cubic Sc2O3 (space group Ia-3), B on Sc's site next to a vacancy of Sc, in the lowest form on its migration path | DFT-r2SCAN (remark: a rival form or path lies close; not checked against measurements) | minimum principal component of the elastic dipole tensor, charge state -3, Fermi level at the valence band maximum (positive for expansion): 2.9 eV | intermediate principal value of the elastic dipole tensor (positive = expansive) for charge state -3, Fermi level at the VBM: 7.7 eV | largest principal value of the elastic dipole tensor in charge state -3 with the Fermi level at the VBM (positive for lattice expansion): 13.4 eV
bare Mo(110), inhibitor layer of (dimethylamino)trimethylsilane (bound by SiMe3(NMe2) → SiC5H14N* + ½ H2), 1.54 nm² cell, 0.7 molecules per nm² | r²SCAN+rVV10 | work function (WF): 3.80 eV
Si3N4, N primary knock-on atom (PKA), β-Si3N4 structure, PKA off the threefold axes with 3 Si neighbors, 182-atom supercell, 0 K, recoil direction [-0.17 0.03 0.14 1], 56° from the direction to a bonded neighbor, impact parameter 1.4 Å with the Si atom 1.0 Å ahead, single trajectory, PKA energy 20.6 eV | r²SCAN molecular dynamics | time to peak potential energy: 84.9 fs | PKA displacement at the potential energy maximum: 4.74 angstrom | shortest N-N interatomic distance in the supercell during the trajectory: 1.45 angstrom | minimum N–Si pair separation r_min attained in the simulation box: 1.49 angstrom | shortest Si-Si interatomic distance in the supercell during the trajectory: 2.42 angstrom
GaAs, Bi_As, electrically neutral | HSE06 (partly with r²SCAN force constants) + T-matrix and Boltzmann transport (remark: the same calculation in r2SCAN missed its lab check) | defect density threshold for 10% suppression of κ_ph at T = 300 K: 5.8e+18 per cm³ | defect density threshold for 50% suppression of κ_ph at T = 300 K: 1.4e+20 per cm³
3C-SiC (space group F-43m), Al_C | DD-RSH-CAM (remark: a further charge may be stable; a charge may not be stable; this method missed its lab check) | highest thermodynamically stable charge state: 5 e
wurtzite Al0.83Sc0.17N with Ga on 33.3% of the cation sites, stress-free, one quasi-random Al24Ga16Sc8N48 cell | DFT-r2SCAN | open-circuit LA velocity along c, v_L^D: 8.78 km s⁻¹
indium gallium oxide (amorphous, 1 In per 5 Ga), In atom (bonded to 6 O at 2.10 to 2.32 Å), quenched structure 2, no defects | DFT-r2SCAN (remark: such values missed their lab check, which had only other elements; a learned potential made the glass) | nuclear quadrupole interaction constant C_Q(¹¹⁵In): 216 MHz | quadrupolar asymmetry parameter η_Q: 0.66
Si–C acid hydrolysis by H3O⁺(aq) in SiC or SiCO modeled as a Si(OH)3-CH2SiH3 cluster, with 2 extra water molecules treated explicitly, 1 mol L⁻¹ etchant, via a dissociative pathway | ωB97M-V/SMD//B3LYP-D4 (remark: this method missed its lab check; probably too high, as the hydronium must stay beside the bond) | ΔE_elec of the reactant complex vs. separated reactants: -37.9 kJ mol⁻¹ | electronic energy of the first transition state relative to the separated reactants (H transfer): 98.4 kJ/mol | electronic energy of the first intermediate relative to the separated reactants (with the bond whole): 75.8 kJ/mol | electronic energy of the second intermediate relative to the separated reactants (with the bond broken and nothing in its place): 53.9 kJ/mol | electronic energy of TS3 (Si–O bond formation) relative to separated reactants: 66.8 kJ mol⁻¹ | electronic energy of the product complex relative to the isolated reactants: -100.2 kJ mol⁻¹